Computed values

| Crystal | Case | Functional | Remark | Result |
|---|---|---|---|---|
| InSb (F-43m) at a substitutional Tl doping level of 4.5×10²⁰ cm⁻³ (In-site dopant fraction x = 3.12%) | periodic array of neutral dopants, at the undoped r2SCAN+rVV10 lattice, no spin-orbit coupling | r2SCAN | not checked against measurements | ΔE_VBM (doped minus undoped, host cores aligned) 0.012 eV; spectral weight retained by the valence band edge 100 %; Tl character of the VBM 0.7 %; change in CBM energy due to doping, with the host atom cores as reference -0.045 eV; remaining spectral weight at the bottom of the conduction band 98 %; Tl character at the bottom of the conduction band 2.5 % |
| Ge | C–S complex (C_{Ge}–S_{Ge}), at the measured lattice, charge 0, C3v symmetry, local vibrational mode: the 2nd highest of 2 | PBEsol | - | harmonic vibrational frequency (64-site supercell, single k-point) 296 cm-1 |